Simulation summary

When a Pt interstitial in beta-CSi (defect charge of +2) is calculated with r2SCAN, the d(Pt–C) to the closest C atom is 1.86 Å, the radial force constant of the shortest Pt–C pair is 26.3 eV/Å², the interatomic distance r(Pt–C) to the 2nd through 3rd closest C atoms is 2.18 Å, the radial force constant k<sub>r</sub> between Pt and each of the 2nd to 3rd closest neighbouring C atoms is 9.1 eV/Å², the d(Pt–Si) for the 2 closest Si atoms is 2.20 Å and the Pt–Si stretching force constant for the 2 nearest Si neighbors is 16.5 eV/Å².